amorphous HfO₂ with 6.7 OH/nm², reaction O-H* + Hf(NMe2)4 → O-Hf(NMe2)3* + HNMe2 (Hf(NMe2)4 = tetrakis(dimethylamido)hafnium) at a full inhibitor layer of 2,2,6,6-tetramethyl-3,5-heptanedione (enol) (bound by Hthd + OH* → C11H19O2* + H2O; 1.7 per nm²), 1.19 nm² supercell, gas pressure 10 Pa by transition-state theory on ωB97M-V//r²SCAN+rVV10 (remark: not checked against measurements; a surface atom is drawn up, over an unknown barrier; an unconfirmed saddle; one patch of a glass that a learned potential made; with estimated vibrations) => log10 of the net rate per site in s⁻¹ at 150 °C, ignoring competing reactions -18.5, log10 of the net rate per site in s⁻¹ at 250 °C, ignoring competing reactions -16.0, log10 of the net rate per site in s⁻¹ at 350 °C, ignoring competing reactions -14.3
hydrogen-occupied oxygen vacancy (one H) in amorphous InGaZnO₄, charge -1, H coordinated by Zn at 1.69 Å and In at 1.83 Å, nearest-neighbour O of H at 2.58 Å by DFT (r2SCAN) (remark: a learned potential made the glass; this method's wavenumbers just missed their lab check) => maximum harmonic vibrational wavenumber of H 1494 cm-1, q_Bader(H) -0.46 e